DFT-PBE run on Ba2ScNbO6 [I4/mmm], same cell size and shape as Sr2ScNbO6 finished: mean distance to the nearest neighbour = 2.163 Å, mean distance from the Ba site to its 12 nearest neighbours = 2.872 Å
DFT-PBE run on GeO2 [C2/c], +1.6% biaxial strain in the (001) plane, other dimensions held finished: mean distance to the nearest neighbour = 1.753 Å, shortest distance from Ge to its first shell of neighbours = 1.736 Å, longest distance from Ge to its first shell of neighbours = 1.771 Å
DFT-PBEsol run on rock salt titanium nitride [Fm-3m], (110)-plane biaxial strain: +2%, cell clamped out of plane finished: mean distance to the nearest neighbour = 2.123 Å, shortest distance from N to its first shell of neighbours = 2.123 Å, longest distance from N to its first shell of neighbours = 2.144 Å
DFT-PBEsol run on BaSrZr2O6 [Amm2], (100)-plane biaxial strain: +3%, cell clamped out of plane finished: mean distance to the nearest neighbour = 2.200 Å, shortest distance from O to its first shell of neighbours = 2.070 Å, longest distance from O to its first shell of neighbours = 2.222 Å
DFT-PBE run on BiSbSeTe2, sheet, +1.6% uniaxial strain in its plane, at right angles to a shortest lattice vector finished: mean distance to the nearest neighbour = 3.040 Å, height between the outermost atoms = 7.148 Å, shortest distance from Bi to its first shell of neighbours = 3.059 Å, longest distance from Bi to its first shell of neighbours = 3.127 Å, transverse strain in the plane = -0.354 %
DFT-PBE run on Ti3Pt3Ge2Si [P3m1], (0001)-plane biaxial strain: +1%, cell clamped out of plane finished: mean distance to the nearest neighbour = 2.574 Å, shortest distance from Pt to its first shell of neighbours = 2.535 Å, longest distance from Pt to its first shell of neighbours = 2.631 Å
DFT-PBEsol run on PdZnAl6 [Pmmm], -3% uniaxial strain along [100], other dimensions held finished: mean distance to the nearest neighbour = 2.691 Å, shortest distance from Pd to its first shell of neighbours = 2.661 Å, longest distance from Pd to its first shell of neighbours = 2.798 Å
DFT-PBEsol run on cadmium chloride, two-dimensional crystal, in-plane εxx = εyy = -0.8% finished: mean distance to the nearest neighbour = 2.625 Å, height between the outermost atoms = 2.909 Å, shortest distance from Cl to its first shell of neighbours = 2.625 Å, longest distance from Cl to its first shell of neighbours = 2.625 Å
DFT-PBE run on B1 strontium telluride, +2% axial strain along [111] at fixed cross-section finished: mean distance to the nearest neighbour = 3.384 Å, shortest distance from Sr to its first shell of neighbours = 3.384 Å, longest distance from Sr to its first shell of neighbours = 3.384 Å
DFT-PBE run on Sr2ZrSnO6 [C2/m], same cell size and shape as Sr2RuSnO6 finished: mean distance to the nearest neighbour = 2.130 Å, mean distance from the Zr site to its 6 nearest neighbours = 2.060 Å
DFT-PBEsol run on YScN2 [P4/mmm], -4.5% uniaxial strain along [100], other dimensions held finished: mean distance to the nearest neighbour = 2.292 Å, shortest distance from N to its first shell of neighbours = 2.292 Å, longest distance from N to its first shell of neighbours = 2.337 Å
r2SCAN+D3(BJ) run on TiSnS2Se2 [P3m1], same cell size and shape as HfSnS2Se2 finished: mean distance to the nearest neighbour = 2.569 Å, mean distance from the Ti site to its 6 nearest neighbours = 2.544 Å
DFT-PBEsol run on WSeTe, sheet, +1.2% biaxial strain in its plane finished: mean distance to the nearest neighbour = 2.593 Å, height between the outermost atoms = 3.635 Å, shortest distance from Se to its first shell of neighbours = 2.526 Å, longest distance from Se to its first shell of neighbours = 2.545 Å
DFT (LDA) run on A15 Mo3Ge [Pm-3n], on the lattice of Mo3Pt finished: mean distance to the nearest neighbour = 2.541 Å, mean distance from the Ge site to its 12 nearest neighbours = 2.760 Å
DFT-PBEsol run on carbon, two-dimensional crystal, +2% in-plane uniaxial strain perpendicular to the shortest lattice vector finished: mean distance to the nearest neighbour = 1.425 Å, height between the outermost atoms = 0.000 Å, shortest distance from C to its first shell of neighbours = 1.425 Å, longest distance from C to its first shell of neighbours = 1.443 Å, transverse strain in the plane = -0.346 %
DFT-PBEsol run on Ga4Al4P7As [P3m1], +1% axial strain along [0001] at fixed cross-section finished: mean distance to the nearest neighbour = 2.374 Å, shortest distance from P to its first shell of neighbours = 2.370 Å, longest distance from P to its first shell of neighbours = 2.393 Å